| crystal | symmetry | system | functional | remark | electron effective mass m* [m_e] |
|---|---|---|---|---|---|
| LuHfNO2 | Imma, #74 | at 2.5 gigapascals | DFT (PBEsol) | - | 0.35 |
| Mg2Ti2Ir2InAl | P-4m2 | +0.5% biaxial strain in the (001) plane | LAK | doubtful | 2.23 |
| C3BrN | P21/m, #11 | at 2 gigapascals | r²SCAN+D3(BJ) | - | 0.84 |
| wolframite-type ScTaO4 | P2/c | +2.4% uniaxial strain along [010] | TM | - | 1.59 |
| tungsten sulfide tetrachloride | P-1, #2 | - | DFT-LDA | - | 2.45 |
| Cd6S2Se3Te | Pm, #6 | - | DFT (PBEsol) | - | 0.06 |
| W2S3Se | Cm, #8 | (100) biaxial strain, ε = +2.4% | r²SCAN+rVV10 | doubtful | 0.42 |
| Cs2US4 | I4/mmm, #139 | - | r2SCAN meta-GGA | - | 0.99 |